With LAK on r²SCAN geometries, we obtain for an O atom (bonded to 1 In, 1 Ga and 2 Zn; 3.79 Å from the defect) at an O vacancy (charge +2; the missing O was bonded to 1 In, 1 Ga and 2 Zn; nearest metals Zn at 2.1 Å, Zn at 2.3 Å, In at 2.5 Å, Zn at 3.0 Å and Ga at 3.1 Å) in a-InGaZnO4 model prepared by cooling at 3 K/ps (remark: such values missed their lab check; a learned potential made the glass; includes a lasting rearrangement of the glass) a ¹⁷O quadrupolar coupling constant C_Q of 3.26 MHz.